titanium platinum silicide TiPtSi in F-43m, (110) slab, d_slab = 10.4 Å by rev-vdW-DF2 => E_vac − E_CBM 4.22 eV
Li2GaAlO4 in C2/m, (010) surface, 4.3 Å film by PBE+D3(BJ) => E_vac − E_CBM 3.27 eV
t-zirconium dioxide(100) surface, d_slab = 9.0 Å by HSE06@PBE => E_vac − E_CBM 1.38 eV [experiment: ZrO2 (phase not stated): electron affinity 2.4 eV]
r-boron nitride, isolated sheet, 4 monolayers by LDA (remark: doubtful) => E_vac − E_CBM 2.24 eV [experiment: BN (cubic, F-43m): electron affinity -0.3 eV]
ordered InP0.75As0.25(010) surface in Cm, d_slab = 4.2 Å by HSE06@PBE => E_vac − E_CBM 3.30 eV
ordered Cd0.25Zn0.75O(010) surface in Cm, d_slab = 5.0 Å by PBE0@PBE => E_vac − E_CBM 4.06 eV
potassium sodium selenide KNaSe in Pnma, (100) slab, d_slab = 8.1 Å by r2SCAN => E_vac − E_CBM 1.43 eV
CaV2O6 in C2/m, (110) surface, 6.9 Å film by r2SCAN => E_vac − E_CBM 4.65 eV
gadolinium silver sulfide GdAgS2 in R3m, (11-20) slab, d_slab = 4.4 Å by PBE => E_vac − E_CBM 3.78 eV
indium phosphide, thin (110)-oriented layer, thickness: approx. 8 Å by HSE06@PBE => E_vac − E_CBM 3.68 eV
SnGe2Se3 in P3m1, (11-20) surface, 4.0 Å film by PBEsol => E_vac − E_CBM 3.87 eV
PbBi2Te4 in R3m, sheet, 1 layer by HSE06 (remark: doubtful: the step to a band edge, which was taken from another method's bands, may not hold here) => E_vac − E_CBM 5.54 eV
MnNiCl2Br2 in C2/m, isolated sheet, 1L nanosheet by LDA => E_vac − E_CBM 5.87 eV
B1 potassium fluoride(001) surface, d_slab = 10.6 Å by PBE+D3 => E_vac − E_CBM 0.76 eV
BiSbTe3, isolated sheet by revPBE => E_vac − E_CBM 4.31 eV
hübnerite (manganese tungstate), (001) slab, d_slab = 7.5 Å by PBE => E_vac − E_CBM 4.35 eV